DFT results

At the r²SCAN level, an O atom (bonded to 4 Zn; 3.87 Å from the defect) at interstitial H (charge +1; as a hydroxyl; nearest metals Zn at 2.5 Å, Ga at 2.5 Å, Zn at 2.5 Å, Zn at 2.6 Å and Zn at 2.7 Å) in amorphous Ga-Zn oxide (Ga:Zn = 1:5) (remark: such values missed their lab check; a learned potential made the glass) shows a NQCC C_Q for ¹⁷O of -2.02 MHz and a η_Q of 0.84.
According to r2SCAN with semicore states, an O atom (bonded to 3 In and 1 Ga at 1.88 to 2.35 Å) in indium gallium oxide (amorphous, 1 In per 1 Ga) (defect-free quenched configuration #6) (remark: such values missed their lab check; a learned potential made the glass) has a NQCC C_Q for ¹⁷O of 2.37 MHz.
At the r²SCAN level, an O atom (bonded to 2 In and 1 Zn; 3.73 Å from the defect) at an O vacancy holding one H (charge -1; as H on metal; the missing O was bonded to 3 In and 1 Zn; nearest metals In at 2.1 Å, In at 2.1 Å, In at 2.4 Å, Zn at 2.4 Å and Zn at 3.0 Å) in amorphous InGaZnO4 (remark: such values missed their lab check; a learned potential made the glass; it may ionize in a larger cell; metals trap two of the electrons, and in HSE06 such forms are almost never as stable as charge +1) shows a NQCC C_Q for ¹⁷O of 4.85 MHz and a η_Q of 0.59.
At the LAK on r2SCAN geometries level, an O atom (neighbours Zn at 1.93 Å (which has 3 O), In at 2.19 Å (6 O), In at 2.20 Å (6 O), In at 2.32 Å (5 O); 2.56 Å from the defect) at an O vacancy (charge +2; the missing O was bonded to 2 In and 2 Zn; nearest metals Zn at 2.4 Å, In at 2.5 Å, Zn at 2.7 Å, In at 2.8 Å and Zn at 2.9 Å) in indium zinc oxide (amorphous, 1 In per 1 Zn) (remark: such values missed their lab check; a learned potential made the glass) shows a NQCC C_Q for ¹⁷O of 2.40 MHz and a η_Q of 0.30.
According to r²SCAN, an O atom (bonded to 1 In and 2 Ga; 3.28 Å from the defect) at interstitial H (charge +1; as a hydroxyl; nearest metals Zn at 2.4 Å, Zn at 2.5 Å, Zn at 2.6 Å, Ga at 2.9 Å and Zn at 3.2 Å) in amorphous mixed oxide of indium, gallium and zinc in the atomic proportions 2:1:3 (remark: such values missed their lab check; a learned potential made the glass; includes a lasting rearrangement of the glass) has a NQCC C_Q for ¹⁷O of 4.40 MHz and a η_Q of 0.33.
At the HSE06 on r2SCAN geometries level, an O atom (bonded to 1 Ga and 2 Zn; 2.80 Å from the defect) at an O vacancy (charge 0; the missing O was bonded to 2 Ga and 1 Zn; nearest metals Zn at 1.5 Å, Ga at 1.6 Å, Ga at 1.8 Å, Ga at 3.1 Å and Ga at 3.3 Å) in amorphous Ga-Zn oxide (Ga:Zn = 2:1) (remark: such values missed their lab check; a learned potential made the glass) shows a NQCC C_Q for ¹⁷O of 5.37 MHz.
At the HSE06 on r2SCAN geometries level, an O atom (bonded to 2 Ga and 1 Zn; 2.91 Å from the defect) at an O vacancy holding one H (charge -1; as H on metal; the missing O was bonded to 2 Ga and 1 Zn; nearest metals Ga at 1.5 Å, Ga at 1.7 Å, Zn at 2.1 Å, Zn at 3.2 Å and Zn at 3.4 Å) in amorphous mixed oxide of indium, gallium and zinc in the atomic proportions 1:1:2 (remark: such values missed their lab check; a learned potential made the glass; metals trap two of the electrons, and in HSE06 such forms are almost never as stable as charge +1) shows a NQCC C_Q for ¹⁷O of 5.34 MHz.
At the HSE06 on r2SCAN geometries level, an O atom (bonded to 3 Ga; 2.67 Å from the defect) at an O vacancy with one H 2.4 Å away (charge -1; as H on metal; the missing O was bonded to 4 Ga; the metals nearest to the vacant site are Ga at 1.2 Å, Ga at 1.5 Å, Ga at 3.2 Å, Ga at 3.4 Å and Ga at 3.4 Å) in Ga₂O₃ in the amorphous state (remark: such values missed their lab check; a learned potential made the glass; metals trap two of the electrons) shows a NQCC C_Q for ¹⁷O of 7.58 MHz.